Calculated properties

Within rev-vdW-DF2, the band of the Si-H stretch of SiH bonded to three Si (2 modes per cell) at the reacting site before the step SiH2Cl2(g) → SiHCl2* + H* (at two bonded surface atoms (bare Si and bare Si)) on otherwise H-covered Si(110) (1.3 nm² cell) (remark: not checked against measurements) is found to have a per-cell infrared absorption intensity for light polarized normal to the surface of 20 km/mol.
Within rev-vdW-DF2, the band of the skeletal bend at Hf bonded to F and six O (mixed with the W-O stretch of O bonded to three Hf and W; the highest in wavenumber of 4 such; one mode per cell) at the reacting site after the step O-H* + WF6 → O-WF5* + HF on HfO2(-111) (monoclinic, hydroxylated, terminal OH 2.3/nm², bridging OH 2.3/nm²) (A_cell = 1.3 nm²) (remark: not checked against measurements; the product may have lower forms) is found to have a per-cell infrared absorption intensity for light polarized normal to the surface of 130 km/mol.
Within DFT-PBEsol, the band of the symmetric N-H stretch of weakly hydrogen-bonded NH2 bonded to Si (the lower in wavenumber of 2 such; 4 modes per cell) at the reacting site before the step N-H* + HfCl4 → N-HfCl3* + HCl on NH2-functionalized (101) face of α-cristobalite SiO2 (4.9 groups/nm²) (A_cell = 1.6 nm²) (remark: not checked against measurements; one of several forms of this termination; rough, from few k-points) is found to have a total in-plane IR intensity per cell (both components added) of 1800 km/mol.
Within r2SCAN+rVV10, the band of the rock of CH3 bonded to O (mixed with the bend of NH bonded to two Si; 7 modes per cell) at the reacting site after the step N-H* + Hf(OMe)4 → N-Hf(OMe)3* + MeOH on β-Si3N4(0001) with surface densities of 6.0 nm⁻² for NH2 and 6.0 nm⁻² for NH (A_cell = 1.5 nm²) (remark: not checked against measurements; the product may have lower forms) is found to have a per-cell infrared absorption intensity for light polarized normal to the surface of 49 km/mol.